{"formula": "Mg,Nb:HfO2, orthorhombic Pbcn, 6.25% Mg + 12.5% Nb on cation sites", "case": "fully relaxed, single Hf26Nb4Mg2O64 SQS", "xc": "HSE06 on r²SCAN+rVV10 geometries", "remark": "not checked against measurements", "energy relative to the polar Pca21 phase [meV per formula unit]": -17.7}
{"formula": "monoclinic P21/c Hf0.75Zr0.25O2 with 3.12% cation-site Sr doping and 1.56% of O sites vacant for charge compensation", "case": "fully relaxed, single Hf23Zr8SrO63 SQS", "xc": "GGA-PBEsol", "remark": "not checked against measurements", "energy relative to the polar Pca21 phase [meV per formula unit]": -44.3}